Computed values

formula & symmetry & system & theory & result \\
\hline
HfFe2Al & P4/mmm & Zr substituting for Hf, 25% Zr & TPSS & mean density of states in a window of roughly ±0.4 eV centred on E$_F$ 0.953 states/eV per atom; spin polarisation near the Fermi level -41.85 %; total spin magnetic moment of the cell 2.679 μB; largest on-site spin moment 0.399 μB \\
Mn-Au-Zn compound MnAu$_5$Zn$_2$ & Pbam & - & HSE03 & mean density of states in a window of roughly ±0.4 eV centred on E$_F$ 0.270 states/eV per atom; spin polarisation near the Fermi level -9.66 %; largest on-site spin moment 4.447 μB \\